With vdW-DF2, we obtain for nickel carbodiimide (NiCN$_2$) (space group Cmcm) a highest spin moment of any atom of 1.174 μB.
With PBEsol+SOC, we obtain for gadolinium disulfide (GdS$_2$) (space group P2$_1$/c) a highest spin moment of any atom of 6.727 μB and a largest single-atom μ$_{orb}$ (magnitude) of 0.038 μB.